Simulation summary

Compound & Space group & Case & Functional & Remark & Result & measured \\
\hline
CdHg$_{2}$ZnS$_{4}$ & P3m1, #156 & (11$\bar{2}$0)-oriented surface, 8.1 Å slab & r2SCAN+rVV10 & doubtful: it includes the strain energy of another functional's geometry & surface formation energy 0.40 J m⁻² & - \\
Pb$_{4}$SnSTe$_{4}$ & Cm, #8 & (010)-oriented surface, 9.1 Å slab & DFT (r2SCAN) & - & E$_{vac}$ − E$_{CBM}$ 3.73 eV & - \\
Mg2Hg4MnZnTe8 & I-42m & - & HISS & - & conduction-band effective mass 0.10 mₑ & - \\
Nb$_{3}$TiC$_{2}$Ge$_{2}$ & P3m1, #156 & neutral C interstitial (C$_{\mathrm{i}}$), 32-atom supercell, elemental reference states & r2SCAN+SOC & doubtful: it includes the strain energy of another functional's geometry & formation energy E$_{f}$ 1.15 eV & - \\
Ti6RuSi11 & P1 & close pair & DFT-PBEsol & doubtful & pair binding energy (negative = bound) -0.401 eV & - \\
Fe$_{3}$Co$_{2}$Pt$_{7}$Ni$_{2}$ & P4/mmm, #123 & - & DFT (LDA) & doubtful: it includes the strain energy of another functional's geometry & formation enthalpy -0.10 eV atom⁻¹ & - \\
YPd3Au4 & Immm & (100) surface, 9.9 Å film & DFT-PBEsol & - & surface formation energy 1.50 J m⁻² & - \\
Sc3Ir2Cu & Cmmm & (100) surface, 9.1 Å film & hybrid DFT (HSE06) & - & electron work function 3.66 eV & - \\
Ca$_{2}$Ga$_{3}$Al & Cm, #8 & (010)-oriented surface, 6.7 Å slab & OFR2 & doubtful & DOS within ~0.2 eV of E$_{F}$ 0.540 states/eV per atom & - \\
Ir$_{3}$Co$_{4}$Pt & P4mm, #99 & - & DFT-PBEsol & - & transverse acoustic velocity v$_{T}$ in polycrystalline form 3.001 km/s; Debye temperature from elastic constants 429.8 K & - \\
VSiSb & P4/nmm & (100) surface, 8.8 Å film & DFT (r2SCAN) & - & avg. NN distance r$_{NN}$ 2.575 angstrom; z$_{max}$ − z$_{min}$ of the slab's atomic positions 7.332 angstrom; separation of the closest pair of atoms 2.473 angstrom & - \\
Y$_{4}$ScAg$_{5}$ & P4/mmm, #123 & (110)-oriented surface, 5.0 Å slab & hybrid DFT (HSE06) & - & electron work function 3.24 eV & - \\
iron disilicide & P4/mmm, #123 & (001)-oriented surface, 10.2 Å slab & optB88-vdW & - & DOS within ~0.2 eV of E$_{F}$ 0.492 states/eV per atom & - \\
HfZrCoNi & Amm2, #38 & - & PET-OMat-S (machine-learned potential) & - & V/N 16.2 Å³/atom & - \\
K$_{3}$Sb$_{2}$ & C2/c, #15 & (110)-oriented surface, 6.4 Å slab & r2SCAN+rVV10 & - & E$_{vac}$ − E$_{CBM}$ 1.43 eV & - \\
Co$_{2}$CuAl$_{2}$ & R$\bar{3}$m, #166 & Pt-for-Co substitution (PtCo), 1 out of 14 & SOGGA & doubtful: it includes the strain energy of another functional's geometry & ΔE$_{sub}$ -1.09 eV & - \\
aluminium & R$\bar{3}$m, #166 & (10$\bar{1}$1)-oriented surface, 12.2 Å slab & vdW-DF-cx & - & electron work function 3.88 eV & Al (Fm-3m): work function 4.2 eV (approximate) \\
Sr$_{2}$Au$_{3}$Ga & Pmm2, #25 & neutral vacancy on the Au sublattice (VAu) (next to 3 Au), 24-atom supercell, elemental reference states & r2SCAN+SOC & doubtful: it includes the strain energy of another functional's geometry & formation energy E$_{f}$ 1.19 eV & - \\
SnGeSi4 & I-4m2 & Bi substituting for Sn, 1 in 5 & DFT (r2SCAN) & doubtful & ΔE$_{sub}$ 1.21 eV & - \\
LiAlTe2 & I-42d & (110) surface, 11.2 Å film & DFT (r2SCAN) & - & IP 5.94 eV & - \\
SrSnGeO$_{5}$ & C2/c, #15 & - & hybrid DFT (HSE06) & - & theoretical maximum gap around the Fermi energy 4.320 eV; theoretical E$_{gap}$ (HOMO-LUMO) 4.320 eV & - \\
Sn$_{2}$S$_{3}$Te & - & N-for-S substitution (NS) (site 2 of 3) in a sheet, 1 out of 18 & hybrid DFT (HSE06) & doubtful: it includes the strain energy of another functional's geometry & ΔE$_{sub}$ 2.56 eV & - \\
WMo3Se6Te2 & Imm2 & neutral W-on-Te antisite, 24-atom cell, from the pure elements & r2SCAN+rVV10 & - & formation energy E$_{f}$ 5.05 eV & - \\
Ta$_{2}$Ni$_{3}$ & P4/nmm, #129 & (100)-oriented surface, 9.4 Å slab & DFT-PBEsol & - & DOS within ~0.2 eV of E$_{F}$ 0.871 states/eV per atom & - \\